Simulation summary

Task: estimate the HSE06 result for Bi substituting for Ba (site 1 of 2) in BaTiO3 (C2221) (1 in 6).
Answer: energy of substitution 6.03 eV

Q: What does optPBE-vdW give for F substituting for N (next to 6 Hf) in Hf3ZrN2 (P-3m1) (1 in 12)?
A: The energy of substitution is 0.43 eV.